Calculated properties

With revPBE, we obtain for a CsCl-type SiRu(110) slab (#221) (8.2 Å film) (remark: doubtful: it includes the strain energy of another functional's geometry) a surface energy γ of 1.46 J/m2.
With MACE-MPA-0 (machine-learned potential), we obtain for a L10 NiCu(110) slab (14.0 Å film) a surface energy γ of 1.86 J/m2.
Calculations on an InGaP$_2$(11-20) slab (#156) (4.0 Å film) with PET-OMat-S (machine-learned potential) yield a surface energy γ of 0.45 J/m2.
Calculations on the (001) surface of TaNiB2 (Pnma) (8.1 Å film) with r2SCAN yield a surface energy γ of 3.13 J/m2.
With optB88-vdW, we obtain for a bcc chromium metal(110) slab (4.0 Å film) (remark: doubtful: it includes the strain energy of another functional's geometry) a surface energy γ of 3.29 J/m2. Experimentally, Cr (bcc, Im-3m) has a mean surface energy of 2.32 J/m² (value for 0 K).
Calculations on an α-gallia(0001) slab (11.2 Å film) with PBEsol yield a surface energy γ of 1.11 J/m2.
Calculations on a zirconium titanate(010) slab (#7) (14.9 Å film) with MACE-MPA-0 (machine-learned potential) yield a surface energy γ of 0.88 J/m2.
Calculations on a WMoN$_2$(11-20) slab (#156) (5.8 Å film) with r2SCAN (remark: doubtful: it includes the strain energy of another functional's geometry) yield a surface energy γ of 1.33 J/m2.